orthorhombic CrCuS4Zr(011) surface [Imma, no. 74], a half-occupied layer of Cr termination above Cu by r²SCAN -> moment within spheres of topmost atoms (Cr) 2.98 μB
trigonal AlCo2Si2 [P-3m1, no. 164], neutral V_Si, Si-rich by r²SCAN (remark: ends as Co on Si's site beside a vacancy of Co) -> unrelaxed formation energy 3.56 eV
SrGeTeO6 [P312], O vacancy, in the growth that favours it most by r²SCAN with HSE06 band edges (remark: further charges may be stable) -> formation energy with Fermi level at valence band top (charge +2) -3.05 eV, formation energy with Fermi level at valence band top (charge +1) -0.91 eV, formation energy with Fermi level at valence band top (charge 0) 1.54 eV
monoclinic Fe2O13V4 [P21/c, no. 14], neutral v_V, site 4e at 0.25 0.22 0.67, V-rich by r²SCAN+U -> defect formation energy 10.48 eV
monoclinic N5Sc6 [C2/m, no. 12] by r²SCAN -> nearest neighbours (Sc–N) 2.16 Å
rhombohedral Li7O6Ta [R3, no. 146], Ni_Li, site 9b at 0.02 0.73 0.56 by r²SCAN with HSE06 band edges -> zero phonon line (hole capture at charge 0) 3.26 eV, relaxation energy (hole capture at charge 0) 1.67 eV, mean phonon energy (hole capture at charge 0) 50 meV, lower bound on the Huang Rhys factor (hole capture at charge 0) 33.4, classical barrier to nonradiative capture (hole capture at charge 0) 0.38 eV, emission peak if radiative (hole capture at charge 0) 1.59 eV
monoclinic Mg2O7V2(001) surface [C2/c, no. 15], Mg termination above O, from the bulk band edges by r²SCAN -> ionization energy 7.86 eV
rock-salt MgSe [Fm-3m], (311) surface, ending in half a plane of Se over Mg, from the bulk band edges by r²SCAN -> electron affinity 3.59 eV
triclinic BaCoO7P2(010) surface [P-1, no. 2], O termination above O and O by r²SCAN+U -> tensile surface stress averaged over directions 1.0 N/m
MgZnSe2 [Pna21], Mg vacancy by r²SCAN+rVV10 with HSE06 band edges -> transition level above valence band (-1/-2) 1.58 eV, transition level below conduction band (-1/-2) 1.55 eV
tetragonal Cl5CoCs3(110) surface [I4/mcm, no. 140], a half-occupied layer of Cs2Cl2 termination above Cs by r²SCAN+U+rVV10 -> outer atoms move out from slab middle (Cl) 0.09 Å, outer atoms move out from slab middle (Cs) -0.28 Å
In4As3P [Pmm2], As vacancy, site 1c at 0.5 0 0.25 by r²SCAN+rVV10 with HSE06 band edges -> transition level above valence band (+3/+1) 0.01 eV, transition level below conduction band (+3/+1) 0.62 eV, transition level above valence band (+1/-1) 0.51 eV, transition level below conduction band (+1/-1) 0.12 eV